Computed values

r²SCAN gives the Σ3 (11-1)/(-1-15)[1-10] asymmetric tilt grain boundary in rock-salt TiC a nearest-neighbor C-C distance (shortest) of 1.41 Å, a shortest carbon-titanium distance of 2.00 Å and a nearest-neighbor Ti-Ti distance (shortest) of 2.80 Å.
PBE0-D3(BJ)//ωB97X-D3(BJ) predicts that the gas-phase dissociative electron attachment e⁻ + InMeI2 → InMeI + I⁻ (remark: not checked against measurements) has a thermochemical threshold Eth(0 K) of -0.14 eV.
r2SCAN+rVV10 gives a Cl atom (in Cl2Hf; bonded to Hf; one of 2 alike) of reacted HfCl4 (split into Cl2Hf (on Si) and 2 × Cl (on Si)) on bare Si(100) in the p(2×2) buckled-dimer reconstruction (surface concentration Γ = 0.85 nm⁻²) (remark: other products may be lower) a Cl–Hf bond length of 2.29 Å and a vertical distance above the highest heavy atom of the adsorbate-free surface of 3.3 Å.
GGA-PBEsol gives O at the symmetric [1-100] tilt grain boundary with (11-24) boundary plane in hcp Ru (one solute per 0.65 nm² of boundary area) (remark: only its sign in r2SCAN was checked against measurements) an effect of solute on work of separation, per solute atom, Rice-Wang (positive = cohesion-enhancing, negative = embrittling), ground-state solute site on either fracture surface of -2.29 eV.
HSE06 on r2SCAN geometries predicts that a Ga atom (bonded to 4 O; 3.01 Å from the defect) at an O vacancy holding two H (charge 0; as two H on metals; the missing O was bonded to 2 Ga and 1 Zn; nearest metals Ga at 1.8 Å, Zn at 1.9 Å, Ga at 2.2 Å, Zn at 3.2 Å and Ga at 3.2 Å) in Ga-Zn-O in the amorphous phase (Ga:Zn at. ratio 1:1) (remark: such values missed their lab check; a learned potential made the glass) has a ⁷¹Ga quadrupolar coupling constant C_Q of 15.6 MHz.
DD-PBE0 + transition-state theory with r2SCAN prefactors predicts that two H at a single O vacancy site in amorphous In Ga Zn oxide with In, Ga and Zn in the atomic ratio 2:1:3 (mean of the values at the individual sites) (remark: a learned potential made the glass; not checked against measurements; a larger cell would probably lower r2SCAN's barrier at some sites) has a decimal logarithm of the per-second rate of the lowest-barrier step from two metal-bonded H to one metal-bonded H plus a hydroxyl group at 100 °C, charge 0 of -1.0, a decimal logarithm of the per-second rate of the lowest-barrier step from two metal-bonded H to one metal-bonded H plus a hydroxyl group at 250 °C, charge 0 of 3.0 and a decimal logarithm of the per-second rate of the lowest-barrier step from two metal-bonded H to one metal-bonded H plus a hydroxyl group at 400 °C, charge 0 of 5.3.
scalar-relativistic CCSD(T) predicts that an isolated neutral Li–Br atom pair (lowest-energy electronic solution found, head-on encounter, energy as ECM) (remark: not checked against measurements) has a distance of closest approach r0 at E = 1 eV of 1.462 Å, a distance of closest approach r0 at E = 3 eV of 1.389 Å, a distance of closest approach r0 at E = 10 eV of 1.221 Å, a distance of closest approach r0 at E = 30 eV of 0.972 Å, a distance of closest approach r0 at E = 100 eV of 0.680 Å and a distance of closest approach r0 at E = 300 eV of 0.477 Å.
a collision-limit estimate on ωB97M(2)//PBE0-D3(BJ) gives the gas-phase reaction ZrCp2Br2 → ZrCp2Br + Br (remark: not checked against measurements) a log10 of the upper-bound first-order rate constant (s⁻¹) in the high-pressure limit at 200 °C of -23.0, a log10 of the upper-bound first-order rate constant (s⁻¹) in the high-pressure limit at 300 °C of -16.0 and a log10 of the upper-bound first-order rate constant (s⁻¹) in the high-pressure limit at 400 °C of -11.1.
r2SCAN ΔSCF on r2SCAN+rVV10 geometries gives a C atom (bonded to 3 H and Ga, and to Zn of the surface) of intact adsorbed GaMe3 on clean amorphous InGaZnO4 surface (surface concentration Γ = 0.86 nm⁻²) (remark: not checked against measurements; one small patch, and a learned potential made the glass; at best metastable, as a reacted form is lower) a C 1s core-level shift relative to C bonded to 3 H and Ga in gas-phase GaMe3 of 0.00 eV, an initial-state part of the C 1s shift (relative to C bonded to 3 H and Ga in gaseous GaMe3) of 1.53 eV and a final-state (screening) part of the C 1s shift (relative to C bonded to 3 H and Ga in gaseous GaMe3) of -1.53 eV.
HSE06 + a hydrogenic model with r2SCAN's band mass gives Zn at an interstitial site in bixbyite In2O3 (space group Ia-3) (remark: a lower state may be missing; the host's gap may be too narrow; this method missed its lab check) a transition level ε(2+/+) measured from the VBM of 2.51 eV, a transition level ε(2+/+) measured down from the CBM of 0.10 eV, a transition level ε(+/0) measured from the VBM of 2.58 eV and a transition level ε(+/0) measured down from the CBM of 0.03 eV.
r2SCAN-D4/SMD//B3LYP-D4 with no outer waters predicts that the reaction [WO2(OH)2(H2O)2] + H3PO4 ⇌ [WO2(H2PO4)(OH)(H2O)2] + H2O in aqueous solution (ligand, in any protonation state: phosphate) (remark: not checked against measurements, and ωB97M-V/SMD's mean absolute error on binding constants is 8.1 log units) has a log K at 25 °C of 2.2.
ωB97M(2)//PBE0-D3(BJ) gives the gas-phase reaction BH2(NCO) → BH + HNCO (remark: not checked against measurements) a 298 K reaction enthalpy of 463.0 kJ mol⁻¹.